Computed values

With r2SCAN, we obtain for Y4AsO4Cl (P2/m) (remark: doubtful) a m_h* (harmonic average over directions) of 0.721 mₑ.
Calculations on ScPb2NbO6 (Amm2) ((001)-plane biaxial strain: -1.5%) with BLYP yield a m_h* (harmonic average over directions) of 0.611 mₑ.
Calculations on Li2Al2SiGe3O12 (P1) ([100] axis strained uniaxially by -1.6%) with PBE yield a m_h* (harmonic average over directions) of 2.165 mₑ, a strain-induced change in total energy of 1.553 meV per atom and a uniaxial stress σ (positive in tension) of -2.580 GPa.
Calculations on K4CdP2 (R-3m) ([11-20] axis strained uniaxially by +0.8%) with PBEsol (remark: doubtful) yield a m_h* (harmonic average over directions) of 2.211 mₑ.
As measured, TiO2 (anatase, I41/amd) has a hole mass of 0.8 m_e (298 K). Calculations on TiO2 (R-3m) with r2SCAN (remark: doubtful) yield a m_h* (harmonic average over directions) of 1.351 mₑ.
Calculations on La2ScAlO6 (P4/mmm) (under 3 GPa pressure) with r2SCAN yield a m_h* (harmonic average over directions) of 0.756 mₑ.
With PBEsol, we obtain for SnCSi2O8 (Imm2) (remark: doubtful) a m_h* (harmonic average over directions) of 1.691 mₑ.
With mBJ, we obtain for CoNiF4 (Cmmm) (remark: doubtful) a m_h* (harmonic average over directions) of 6.512 mₑ.
With PBEsol, we obtain for Ca2TiSnO6 (P4/mmm) (remark: doubtful) a m_h* (harmonic average over directions) of 1.095 mₑ.
Calculations on LiAgF4 (P2_1/c) ([100] axis strained uniaxially by +4.5%) with PBEsol (remark: doubtful) yield a m_h* (harmonic average over directions) of 4.958 mₑ.
With PBEsol, we obtain for SrPbSn2O6 (P4/mmm) (remark: doubtful) a m_h* (harmonic average over directions) of 1.315 mₑ.
With r2SCAN, we obtain for BaAlBO3F2 (P-62c) ([0001] axis strained uniaxially by +1.5%) (remark: doubtful) a m_h* (harmonic average over directions) of 4.587 mₑ.
Calculations on InAl5N6 (Cm) with PBEsol (remark: doubtful) yield a m_h* (harmonic average over directions) of 0.968 mₑ.
Calculations on Ta3VO10 (Amm2) ((001)-plane biaxial strain: -1.6%) with r2SCAN yield a m_h* (harmonic average over directions) of 2.084 mₑ, a strain-induced change in total energy of 4.746 meV per atom and a mean in-plane stress (negative in compression) of -2.953 GPa.
Calculations on ordered GeS0.25Se1.75 (C2) ((010)-plane biaxial strain: +1.5%) with PBE+D3(BJ) (remark: doubtful) yield a m_h* (harmonic average over directions) of 0.513 mₑ.
With mBJ, we obtain for Pb2NiWO6 (Fm-3m) (remark: doubtful) a m_h* (harmonic average over directions) of 0.762 mₑ.
With rSCAN, we obtain for CaAl2HfO6 (R32) a m_h* (harmonic average over directions) of 0.961 mₑ.
With PBEsol, we obtain for AlInGa2O6 (P-3m1) ((0001)-plane biaxial strain: -0.5%) (remark: doubtful) a m_h* (harmonic average over directions) of 1.605 mₑ.
Calculations on HgTiO3 (R-3c) (+1% uniaxial strain along [1-100]) with PBEsol yield a m_h* (harmonic average over directions) of 3.673 mₑ, a strain-induced change in total energy of 0.733 meV per atom and a uniaxial stress σ (positive in tension) of 2.223 GPa.
With PBEsol, we obtain for In2AlGaO6 (R3) (under 9 GPa pressure) a m_h* (harmonic average over directions) of 1.647 mₑ.
With PBEsol, we obtain for Tl2InScF6 (Fm-3m) a m_h* (harmonic average over directions) of 1.298 mₑ.
Calculations on beta-Si3N4 (+2% (10-10) biaxial strain, out-of-plane dimension fixed) with PBEsol yield a m_h* (harmonic average over directions) of 1.006 mₑ and a mean in-plane stress (negative in compression) of 10.82 GPa.
With PBE, we obtain for ordered In0.5Al1.5O3 (Cm) a m_h* (harmonic average over directions) of 5.545 mₑ.
With rev-vdW-DF2, we obtain for GaN5O14 (I-4) (+3% biaxial strain in the (001) plane) (remark: doubtful) a m_h* (harmonic average over directions) of 8.861 mₑ.